Computed values

formula & symmetry & case & functional & result & experimental value \\
\hline
CrVAs2O6 & P-31c & - & r²SCAN+rVV10 & calculated band gap 0.77 eV & - \\
Ru$_2$VAs & Fm$\bar{3}$m & - & PBE & largest atomic moment 1.39 μB; magnetisation 0.40 T; size of the spin polarisation at Fermi level 92 %; lead of parallel spins over the best other order 4 meV per magnetic atom & - \\
HgPbO$_3$ & R$\bar{3}$c & - & r2SCAN & calculated band gap 0.00 eV & - \\
W$_2$Na$_3$O$_7$ & I4/mmm & - & r²SCAN+U & volume 12.3 Å³/atom & - \\
AlCa$_3$N$_3$ & Cmcm & NSP calculation & r2SCAN & volume 15.7 Å³/atom & - \\
MgNiSi & Cmcm & - & r2SCAN & formation energy -0.42 eV/atom & - \\
CdSO4 & I41/a & - & r2SCAN & formation energy -1.49 eV/atom & CdSO4 (Pmn21): formation enthalpy = -926.17 kJ/mol (298 K) \\
Ag3NiF6 & Pmma & - & r²SCAN+U & largest atomic moment 1.72 μB; magnetisation 0.00 T; lead of parallel spins over the best other order -74 meV per magnetic atom & - \\